Calculated properties

Formula	Symmetry	System	Functional	Remark	Volume [Å³ per atom]
MnNi3S4	P-43m	-	SOGGA	-	16.0
Au2N4SeTe	P-1	P-1 atomic arrangement with 67% mixed pairs	HSE06+D3	-	26.1
Freon 12	Fdd2	-	SevenNet-l3i5+D3(BJ) (machine-learned potential)	doubtful: it relaxed to a cell whose proportions differ from the given one's by over 8%	20.7
Sc4In2GaN7	I4mm	+0.8% uniaxial strain along [001]	DFT (r2SCAN)	-	11.6
Al2GeSe	I-42d	P = 4 GPa	DFT (PBEsol)	-	22.4
magnesium scandium selenide	I-4	-	optPBE-vdW	-	30.0
Al4AsGaN4	I-4m2	[001] axis strained uniaxially by -1.5%	r2SCAN+rVV10	-	12.4
IrRu9	P-6m2	-	DFT (r2SCAN)	-	13.6